According to PBEsol ΔSCF on r²SCAN+rVV10 geometries, a surface Ni atom (bonded to H and 4 Si, and to Si of the adsorbate; 0.1 Å above the adsorbate-free surface's top heavy atom) beside reacted SiH3 (split into SiH2 (on Ni and Si) and H (on Si)) on bare NiSi(010), in the setting Pnma, whose b is the shortest axis (coverage 0.89 per nm²) (remark: its lab check passed, but had no case like this; the thin slab distorts; the surface is metastable, as it has a lower form; other products may be lower) has an EB(Ni 2p3/2) − EB(substrate Ni 2p3/2) of -0.66 eV.